[GW (G0W0 from PBEsol)] RbK₃Zn₂As₂H₂ in Pm, #6: calculated minimum direct band gap = 2.651 eV
[GGA-PBEsol] TiRu₂ in Cmmm, #65 (remark: without LO-TO splitting): maximum zone-center phonon frequency (no LO-TO splitting) = 248 1/cm
[r²SCAN] Al₂PAs in Pmn2₁, #31: calculated band gap = 1.74 eV
[GGA-PBEsol] K2SnSeTe in P21/m: vt (polycrystal) = 1.418 km/s, ΘD (elastic) = 140.0 K
[GGA-PBEsol] Hf₂NbGe in P4/mmm, #123: density of states within about 0.2 eV of the Fermi energy = 0.713 states/eV per atom, average band velocity magnitude at EF = 3.656 10⁵ m/s, shear modulus (VRH average) = 54.79 GPa, modulus of elasticity (Hill average) = 145.3 GPa, elastic tensor component C11 = 187.9 GPa, elastic tensor component C12 = 133.3 GPa
[r²SCAN] W₆IrAl in Pm3̄, #200: electrical resistivity at 300 K = 103.4 μΩ·cm
[RPA@r2SCAN] RhCu₂Al in F4̄3m, #216: E_form = -0.38 eV atom⁻¹
[GGA-PBEsol] NbTiAl in Imma: lowest optical-branch frequency at the BZ center (negative for an imaginary mode) = 43.73 1/cm
[SCAN] MgCu₂Ga in P4/mmm, #123 (remark: doubtful: it relaxed to a cell whose proportions differ from the given one's by over 8%): V/N = 13.6 Å^3/atom
[r²SCAN] VAu4 in I4/mmm, +1.5% biaxial strain in the (001) plane (remark: without LO-TO splitting): maximum zone-center phonon frequency (no LO-TO splitting) = 243 1/cm
[GGA-PBEsol] CuAsO₄ in I4̄, #82: V/N = 12.9 Å^3/atom
[rVV10] C6H4ClNO2 in P1, at 1 GPa: lowest optical-branch frequency at the BZ center (negative for an imaginary mode) = 75.75 1/cm
[HSE] KNaMg2Si4O10F2 in C2/m, -1.5% uniaxial strain along [100]: calculated minimum direct band gap = 7.282 eV
[GGA-PBEsol] MgAlNS in P4/mmm, #123: E_form = -0.71 eV atom⁻¹
[HSE] MgZn₃O₂S₂ in C2, #5: average distance between Zn and its 2 nearest neighbours = 2.012 Å, average distance between Mg and its 2 nearest neighbours = 1.984 Å
[GGA-PBEsol] Y2Cu2Te in P-6m2: lowest optical-branch frequency at the BZ center (negative for an imaginary mode) = 78.91 1/cm, phonon-limited basal-plane resistivity at 300 K = 34.08 μΩ·cm, c-axis ρe-ph at 300 K = 104.9 μΩ·cm, λe-ph = 0.407, electronic mean free path ℓ at 300 K = 5.418 nm